We ran DFT-r2SCAN on ordered Mg0.5Cd0.5Se (space group R3m) (+1% biaxial strain in the (10-10) plane) and found that its energy relative to the unstrained cell is 1.238 meV/atom and its mean in-plane stress, positive in tension is 0.717 GPa.
We ran rigid-ion Morse (force field) on nickel oxide (space group R-3m) (+2% uniaxial strain along [11-20]) and found that its energy relative to the unstrained cell is 3.185 meV/atom and its uniaxial stress, positive in tension is 5.475 GPa.
We ran DFT-r2SCAN on a freestanding sheet of ordered SnSe0.5Te0.5 (+1% biaxial strain in its plane) and found that its energy relative to the unstrained cell is 2.070 meV/atom and its mean in-plane stress, positive in tension is 0.679 N/m.
We ran Tersoff (force field) on ordered Ge0.1Si0.9 (space group Cm) (-1% uniaxial strain along [010]) and found that its energy relative to the unstrained cell is 0.861 meV/atom and its uniaxial stress, positive in tension is -1.363 GPa.
When ordered Sc0.5In0.5N (space group R-3m) (+1.2% biaxial strain in the (0001) plane) is calculated with DFT-PBEsol, the energy relative to the unstrained cell is 4.373 meV/atom and the mean in-plane stress, positive in tension is 5.036 GPa.
When ordered Ge0.125Si0.875 (space group Pm) (+2.4% uniaxial strain along [001]) is calculated with DFT-PBEsol, the energy relative to the unstrained cell is 5.777 meV/atom and the uniaxial stress, positive in tension is 3.791 GPa.
We ran TPSS on sphalerite-type cadmium selenide (+1.5% shear strain between [001] and [110]) and found that its energy relative to the unstrained cell is 0.440 meV/atom and its shear stress is 0.321 GPa.
When ordered Mg0.5Zn0.5Se (space group P63mc) (+3.6% biaxial strain in the (0001) plane, other dimensions held) is calculated with DFT (LDA) (remark: doubtful), the energy relative to the unstrained cell is 23.33 meV/atom.
We ran EAM (force field) on NiPtCo2 (space group C2/m) (+3.6% biaxial strain in the (001) plane, other dimensions held) and found that its energy relative to the unstrained cell is 37.08 meV/atom and its mean in-plane stress, positive in tension is 13.07 GPa.
We ran DFT-r2SCAN on ordered Mg0.25Zn0.75O (space group Amm2) (-2.4% uniaxial strain along [010], other dimensions held) and found that its energy relative to the unstrained cell is 4.810 meV/atom and its uniaxial stress, positive in tension is -5.375 GPa.
We ran PET-OMat-S (machine-learned potential) on CdHgS2 (space group P3m1) (+2% uniaxial strain along [11-20]) and found that its energy relative to the unstrained cell is 1.621 meV/atom and its uniaxial stress, positive in tension is 0.960 GPa.
When Hg6ZnSeTe6 (space group R3m) (+1% biaxial strain in the (0001) plane) is calculated with Stillinger-Weber (force field), the energy relative to the unstrained cell is 1.510 meV/atom and the mean in-plane stress, positive in tension is 0.744 GPa.
We ran DFT-PBE on ordered In0.5Ga1.5O3 (space group Cm) (-3% biaxial strain in the (010) plane) and found that its energy relative to the unstrained cell is 19.00 meV/atom and its mean in-plane stress, positive in tension is -8.717 GPa.
When GaSrGeH (space group P3m1) (+1% biaxial strain in the (10-10) plane) is calculated with DFT-PBEsol, the energy relative to the unstrained cell is 1.209 meV/atom and the mean in-plane stress, positive in tension is 0.993 GPa.
When lanthanum lutetium oxide (space group P3m1) (-2.4% biaxial strain in the (0001) plane, other dimensions held) is calculated with SevenNet-0 (machine-learned potential), the energy relative to the unstrained cell is 18.75 meV/atom and the mean in-plane stress, positive in tension is -8.945 GPa.
When RuZrN2 (space group R-3m) (+2.4% shear strain between [0001] and [1-100]) is calculated with BLYP, the energy relative to the unstrained cell is 3.372 meV/atom and the shear stress is 3.981 GPa.